DFT results

At the PBE0-D3(BJ)//ωB97X-D3(BJ) level, the gas-phase dissociation TeH(NHMe) → TeH + NHMe (remark: not checked against measurements) shows a bond strength (BDE, 0 K) of 1.82 eV.
According to r2SCAN, Hf0.5Zr0.5O2 with the monoclinic P21/c structure and dual cation substitution by Ge (6.25%) and Ti (6.25%) (σ = 0, single SQS configuration, Hf14Zr14Ge2Ti2O64) has an orientationally averaged static dielectric constant, clamped cell of 21.1, a smallest eigenvalue of the static ε_r tensor at zero strain change of 16.9, an intermediate principal static dielectric constant (strain-clamped) of 21.8 and a highest principal component of the static clamped-strain permittivity of 24.5.
At the PBEsol ΔSCF on r2SCAN+rVV10 geometries level, a surface Ga atom (bonded to 3 O, and to Cl of the adsorbate; 1.1 Å below the adsorbate-free surface's top heavy atom) beside reacted Si2Cl6 (split into Cl5Si2 (on O and Zn) and Cl (on Ga)) on bare a-InGaZnO4 (at a coverage of 0.86/nm²) (remark: its lab check passed, but had no case like this; one small patch, and a learned potential made the glass; its calibration, in a metal, may not carry over; other products may be lower) shows a Ga 2p3/2 core-electron binding energy (CEBE) from the adsorbate-free substrate's vacuum level on a scale anchored to one measured line of 1123.48 eV.
According to PBE0-D3(BJ), the gas-phase reaction Zr(OMe)4(SMe2) → Zr(OMe)4 + Me2S has an initial-state Zr-S bond length for the ligand that is lost of 2.930 angstrom, a summed Wiberg-Mayer bond order to the departing ligand of 0.24, a relaxed bond stiffness (inverse compliance) of the bond being cleaved of 29 N/m, an atoms-in-molecules (AIM) charge on the leaving ligand in the reactant of 0.06 e and a non-ZPE-corrected dissociation energy to fragments in their unrelaxed geometries of 69 kJ mol⁻¹.
According to PBEsol + Boltzmann transport with a constant mean free path, AgAuCd2 (space group Fm-3m) (r2SCAN structure) (remark: the same calculation in r2SCAN missed its lab check; the lattice has imaginary phonons at 295 K in one or more functionals) has an effective carrier density derived from the magnitude of the averaged Hall coefficient at 295 K of 11.4 ×10²² cm⁻³ and a carrier Hall mobility normalised to a mean free path of 1 nm at 295 K of 0.571 cm²/(V s).
At the ωB97M-V//ωB97X-D3(BJ) level, the gas-phase ion-pair formation e⁻ + Ni(OMe)2 → Ni(OMe)⁻ + OCH3⁺ (rearranged) + e⁻ (remark: not checked against measurements; a ground state's spin is unsure; an electronic state is unsure) shows a thermodynamic threshold energy at 0 K of 9.61 eV.
At the r2SCAN+rVV10 level, the reaction O-[C5H13O2Si]* + HfCl4 → O-HfCl3* + [C5H13O2Si]Cl* at a full inhibitor layer of trimethoxy(propyl)silane (bound by Si(nPr)(OMe)3 + H* → SiC5H13O2* + CH4O; 2.0 per nm²), less one molecule per cell, on non-crystalline TiO2 with 4.1 surface OH groups per square nanometer (1.46 nm² supercell) (remark: not checked against measurements; one patch of a glass that a learned potential made; other bonds change too) shows a final-state energy with products adsorbed, relative to reactants at infinite separation of -0.55 eV.
At the r2SCAN level, an interstitial F atom paired with O-site C (F_i–C_O) in quartz (SiO2) (space group P3_221) (q = -1) (remark: such values missed their lab check) shows an initial-state O 1s core-level binding energy shift relative to the pristine crystal for an atom 2.7 Å from the defect center of -1.18 eV, an initial-state O 1s core-level binding energy shift relative to pristine bulk for an atom 2.9 Å from the defect center (3rd highest value among 3 inequivalent site types at that distance) of -1.28 eV, an O 1s BE shift vs. defect-free bulk in the initial-state approximation (single atom 2.9 Å from the defect centre, 2nd highest in value of 3 environments at this distance) of -1.22 eV, an average O 1s BE shift vs. the defect-free crystal in the initial-state approximation (2 atoms 2.9 Å from the defect centre, highest-valued of 3 groups at this distance) of -0.90 eV, an initial-state O 1s core-level binding energy shift relative to the pristine crystal for an atom 3.1 Å from the defect center of -0.88 eV and an initial-state O 1s core-level binding energy shift relative to the pristine crystal for an atom 3.2 Å from the defect center of -0.79 eV.
At the RPBE on rescaled r2SCAN geometries level, an added oxygen atom in amorphous Ti35Si22N43 (in one cell, at the most stable site, with nearby atoms Si 1.66, Ti 2.04, Ti 2.12, Ti 2.20 Å away, without zero-point energy) (remark: not checked against measurements; a learned potential made the glass) shows an E_sol (most stable site, per atom, vs. triplet O2 gas) of -3.55 eV.
According to rev-vdW-DF2//r2SCAN+rVV10, the ligand transfer Cl* + HI → I* + HCl, which hands I to a top Ni atom (originally bonded to 5 Cl) on NiCl2(10-14) (1.44 nm² surface cell) (remark: not checked against measurements) has a reactant adsorption energy before reaction (negative means binding) of -0.39 eV, a ΔE_rxn (separated reactants → separated products) of -0.20 eV, a reaction energy before product desorption, relative to the separated reactants of -0.43 eV and an E_des(product) of 0.23 eV.
At the HSE06 level, In-site vanadium in wurtzite InN (space group P6_3mc) (remark: a further charge may be stable; this method missed its lab check) shows a highest stable charge state of 2 e and a minimum stable charge q_min of 0.00 e.
According to RPBE//r2SCAN+rVV10, the reaction AsH2* → AsH* + H* (decomposition of an adsorbed fragment; the group's H moves to a surface As atom that is three or more bonds from its site, and its As atom bonds to a surface Ga atom that is two bonds from its site) at a threefold atom at the trench's edge and the dimer atom that it bears (Ga-AsH2 and As-H) on otherwise adsorbate-free β2(2×4) GaAs(001) (2.55 nm² surface cell) (remark: not checked against measurements) has a Δ_rE of 0.64 eV.
According to LAK on r2SCAN geometries, a Ga atom (bonded to 5 O; 3.97 Å from the defect) at interstitial H (charge +1; as a hydroxyl; nearest metals Zn at 2.4 Å, Zn at 2.5 Å, Ga at 2.6 Å, Zn at 2.7 Å and In at 2.7 Å) in amorphous In-Ga-Zn-O (In:Ga:Zn = 1:3:2) (remark: such values missed their lab check; a learned potential made the glass) has a ⁷¹Ga NMR quadrupolar coupling parameter C_Q of 12.5 MHz.
According to DD-RSH-CAM, an interstitial Co atom (Co_i) in rhombohedral MoS2 (remark: a lower state may be missing; this method missed its lab check on levels) has an E_ZPL (hole capture, initial charge +1) of 0.92 eV, a d_FC (hole capture, initial charge state +1) of 0.06 eV, a PL peak position for radiative hole capture by the +1 charge state of 0.86 eV and a PL FWHM (300 K, hole capture, initial charge +1) of 0.13 eV.
According to LDA, P42/nmc-phase ZrO2 whose cation sites are 6.25% Y and whose O sites are 1.56% vacant, the vacancies compensating the dopant (in-plane lattice fixed to the polar phase's (111) plane at -2% biaxial strain, most stable orientation of this phase, one Zr30Y2O63 special quasirandom structure) (remark: the same calculation in r2SCAN+rVV10 missed its lab check) has an orientationally averaged static dielectric constant, clamped cell of 35.3, an out-of-plane static permittivity at fixed strain, fourfold axis about 55° from the film normal of 42.2, a smallest eigenvalue of the static ε_r tensor at zero strain change of 23.3, an intermediate principal static dielectric constant (strain-clamped) of 32.9 and a highest principal component of the static clamped-strain permittivity of 49.7.
According to LAK on r2SCAN geometries, a Zn atom (neighbours O at 1.95, 2.01, 2.04 and 2.05 Å; nearest metal Zn at 2.78 Å; 2.26 Å from the defect) at an O vacancy holding one H (charge 0; as H on metal; the missing O was bonded to 1 In and 2 Zn; nearest metals In at 1.7 Å, Zn at 2.2 Å, Zn at 2.5 Å, Zn at 2.6 Å and Zn at 3.1 Å) in amorphous oxide of In and Zn in the atomic ratio 1:5 (remark: a learned potential made the glass; this form is never the stable one in HSE06) has a s-projected atomic spin population (PAW sphere) of -0.001 electrons, a p spin population ρ_p inside the atom's PAW sphere of -0.001 electrons and a d-orbital spin population in the atom's PAW sphere of 0.002 electrons.
At the RPBE//rev-vdW-DF2 level, SiH2Cl adsorbed on (112)-oriented, Si-terminated tetragonal MoSi2 after predeposition of 16.9 Si atoms per nm² (surface cell area 1.24 nm²) (remark: the same calculation in rev-vdW-DF2 missed its lab check on clean surfaces; the surface itself rearranges; the layer rearranges into a lower form than its reference; the layer has a lower arrangement that the search missed) shows an E_form (ref. SiH4(g), HCl(g), H2(g)) of -1.24 eV.
At the B2GP-PLYP-D3(BJ)//ωB97X-D3(BJ) level, ion-pair production in the gas phase (e + CH2FBr → CHFBr⁺ + H⁻ + e) (remark: not checked against measurements) shows a thermodynamic threshold energy at 0 K of 11.92 eV.
At the transition-state theory on HSE06-D3(BJ)//r2SCAN+rVV10 level, the reaction N-H* + Ru(EtCp)2 → N-Ru(EtCp)* + EtCpH (Ru(EtCp)2 = bis(ethylcyclopentadienyl)ruthenium) on AlN(0001) with three NH2 and one NH3 per four surface Al atoms (at a gas pressure of 10 Pa, in a 1.00 nm² simulation cell) (remark: r2SCAN+rVV10 missed its lab check on sticking probabilities; a lower path may exist; the polar slab has an unscreened field) shows a log10(k_−1/s⁻¹) for the reverse step at 250 °C of 12.3 and a base-10 logarithm of the reactive sticking coefficient, 250 °C of -31.7.
According to ωB97M-V//ωB97X-D3(BJ), the gas-phase dissociation MoCl(PMe3)⁺ → Mo(PMe3) + Cl⁺ (remark: not checked against measurements; a ground state's spin is unsure) has a 0 K dissociation energy of 11.62 eV.
According to r2SCAN+rVV10, Mg and Hf co-doped wurtzite GaN (16.7% and 16.7% of cation sites, respectively) (σ = 0, single SQS configuration, Ga32Mg8Hf8N48) has an effective coordination number around Ga of 3.9, an average bond length of Ga of 1.955 angstrom, an effective coordination number around Mg of 4.0, an average bond length of Mg of 2.063 angstrom, an effective coordination number around Hf of 4.0 and an average bond length of Hf of 2.042 angstrom.
Experimentally, Mo (Im-3m) has a work function of 4.55 eV (zero-temperature intercept of linear fit in T). According to RPBE on rescaled PBEsol geometries, the (901) surface of Mo (space group Im-3m) (unreconstructed, vicinal to (100)) (remark: not checked against measurements) has a work function of 3.67 eV.
According to PBEsol on rescaled r2SCAN geometries, a free-standing 1.41 nm thick (110) film of CuAl2 (space group I4/mcm) (13 atomic layers, both faces Al-terminated and cut 1.35 Å above the next Al layer) (remark: this method missed its lab check on elements' work functions) has a work function of 4.38 eV.
According to PBEsol, a lattice vacancy (Vac_Ru) in hcp Ru (ground-state configuration along the migration path) (remark: this method missed its lab check) has a lowest principal value of the force dipole tensor (positive when it dilates the crystal) of -9.0 eV, a P_2, elastic dipole tensor eigenvalue with P_1 ≤ P_2 ≤ P_3 (positive for expansion) of -8.9 eV and a highest principal component of the elastic dipole tensor, P_max (positive for expansion of the host) of -8.9 eV.